When an intermediate minimum on the potential energy surface for the gas-phase ligand exchange Rh(CH2CHCH2)3 + Al(C2H5)3 → Rh(CH2CHCH2)2(C2H5) + Al(CH2CHCH2)(C2H5)2 (singlet, with both the old and the new bonds) is calculated with ωB97X-D3(BJ), the rhodium–carbon distance for the bond that the reaction cleaves is 2.13 Å, the bond order (Mayer) of the Rh–C bond broken on going from reactants to products is 1.58, the aluminum–carbon distance for the bond that the reaction cleaves is 2.17 Å, the bond order (Mayer) of the Al–C bond broken on going from reactants to products is 0.50, the r(Rh–C) for the bond made in the reaction is 2.25 Å and the Mayer bond order of the new Rh–C bond made by the reaction is 0.54.
When the step along [001] on the (110) surface of NiAl [Pm-3m] (unreconstructed, one layer high, from the vicinal (430) surface with terraces 14.2 Å wide, second lowest-energy edge termination in PBEsol at midway chemical potentials, whose least coordinated atom is Ni with 8 neighbours, with 0.5 fewer Al atoms per period than the crystal and its terraces would have) is calculated with LDA on rescaled PBEsol geometries (remark: such dipoles came out smaller than the few measured ones), the step-edge dipole p_step per unit cell along the step (positive if the work function drops) is 0.078 D.
We ran DFT (PBEsol) on Be-alloyed rock-salt MgO containing 5 Be in place of Mg per 16 formula units (lowest arrangement found, stress-free, space group P1, pseudocubic axes a ≤ b ≤ c) (remark: not checked against measurements; the rock-salt cell is probably only metastable) and found that its cell length a is 4.151 Å, its lattice constant b is 4.153 Å, its length of lattice vector c is 4.203 Å, its unit-cell volume per formula unit (V/Z) is 18.08 Å3 and its maximum angular distortion of the unit cell from 90° is 2.2 deg.
When the reaction Rh(C2H5)F5* → RhF5* + C2H5* on Al/Rh-terminated RhAl(110) is calculated with harmonic transition-state theory on rev-vdW-DF2 (remark: this method missed its lab check on barriers; no saddle, as the path falls straight to the products; a reactant or product has no intact minimum; further bonds break past the saddle), the common logarithm of the rate constant of the back reaction in s⁻¹ per site, at 300 °C and unit coverages is -6.1.
When gas-phase silyl group transfer between TaCl5 and Si2Cl6 producing Ta(SiCl3)Cl4 and SiCl4 is calculated with CCSD(T)//ωB97X-D3(BJ) (remark: not checked against measurements), the ΔH of reaction at 298 K is 28.6 kJ mol⁻¹.
When the Si primary knock-on atom (PKA) in Si3N4 (β-Si3N4 structure, bonded to 4 N, 182-atom cell at 0 K, kicked along [-0.23 -0.31 0.54 1], 41° from pointing at a bonded neighbour, on a line that passes 0.8 Å from the N atom 3.8 Å ahead, one trajectory after a recoil of 56.3 eV) is calculated with r²SCAN molecular dynamics, the distance of the primary knock-on atom (PKA) from its initial position at 36.22 fs is 3.33 Å, the distance of the primary knock-on atom (PKA) from its initial position at 56.3 fs is 3.66 Å, the distance of the primary knock-on atom (PKA) from its initial position at 83.27 fs is 3.96 Å, the distance of the primary knock-on atom (PKA) from its initial position at 124.15 fs is 3.72 Å, the distance of the primary knock-on atom (PKA) from its initial position at 184.66 fs is 3.74 Å and the distance of the primary knock-on atom (PKA) from its initial position at 277.88 fs is 3.94 Å.
When the gas-phase dissociative electron attachment e⁻ + HOCH2CH2OH → HOCHCH2OH⁻ (as loosely held pieces) + H (parent molecule: ethylene glycol) is calculated with r²SCAN-D4//ωB97X-D3(BJ) (remark: not checked against measurements), the thermochemical reaction threshold ΔE(0 K) is 1.17 eV.
When H2O(a) → OH(a) + H(a) on the W(110) facet is calculated with rev-vdW-DF2 (remark: not checked against measurements), the surface reaction energy ΔE, each adsorbate in its own cell is -1.32 eV.